Calculated properties

compound  case  theory  remark  result
reaction Rh(CH2CHCHCH2)(Cp)* + O* → Rh(Cp)* + CH2CHCHCH2O* on Rh(111)  -  harmonic transition-state theory on optB88-vdW//rev-vdW-DF2  the same calculation in rev-vdW-DF2 missed its lab check on barriers; an adsorbate's ring lies on the surface, and has nearly left its metal; DFT didn't follow the whole path  log10 of the site-normalized forward rate constant in s⁻¹ at unit coverages, 200 °C -10.0; log10 of the site-normalized forward rate constant in s⁻¹ at unit coverages, 300 °C -6.1; log10 of the site-normalized forward rate constant in s⁻¹ at unit coverages, 400 °C -3.3
Langmuir–Hinshelwood reaction O* + H2O* → 2 OH* on Ir(100)  -  harmonic transition-state theory on r2SCAN+rVV10//rev-vdW-DF2  the same calculation in rev-vdW-DF2 missed its lab check on barriers; a lower minimum lies just before the saddle  log10 of the site-normalized forward rate constant in s⁻¹ at unit coverages, 200 °C 13.0; log10 of the site-normalized forward rate constant in s⁻¹ at unit coverages, 300 °C 13.1; log10 of the site-normalized forward rate constant in s⁻¹ at unit coverages, 400 °C 13.1
the reaction MoO2I2* → MoO2I* + I* on Mo(110) precovered with 10.7 H per nm²  1.12 nm² cell  harmonic transition-state theory on RPBE//rev-vdW-DF2  it may split as it lands; may be too fast, as any rise to the separated fragments isn't counted  log10(k1/s⁻¹), forward step, T = 200 °C 11.8; log10(k1/s⁻¹), forward step, T = 300 °C 11.9; log10(k1/s⁻¹), forward step, T = 400 °C 11.9
the reaction BH3* + Cl* → BH2* + HCl* on Ru(0001) precovered with 5.9 Cl per nm²  1.02 nm² cell  harmonic transition-state theory on optB88-vdW//rev-vdW-DF2  the same calculation in rev-vdW-DF2 missed its lab check on clean surfaces' barriers  log10 of the site-normalized forward rate constant in s⁻¹ at unit coverages, 200 °C -5.5; log10 of the site-normalized forward rate constant in s⁻¹ at unit coverages, 300 °C -2.3; log10 of the site-normalized forward rate constant in s⁻¹ at unit coverages, 400 °C 0.0; common logarithm of the rate constant of the back reaction in s⁻¹ per site, at 300 °C and unit coverages 3.2